1. NbLi₅O₅ (space group C2/m, no. 12), V_O, site multiplicity 4, Wyckoff letter i, coordinates 0.16, 0, 0.82: r2SCAN with HSE06 band edges (remark: further charges may be stable) no-phonon line energy for hole trapping by the defect in charge state +1 3.81 eV, d_FC (hole capture, initial charge state +1) 0.98 eV, average phonon energy ⟨ħω⟩ for hole trapping at a defect of charge +1 88 meV, lower-bound Huang-Rhys factor for capture of a hole by the defect with charge +1 11.2, classical hole capture barrier (q = +1) 2.03 eV, peak photon energy emitted if hole capture by the +1 charge state is radiative 2.83 eV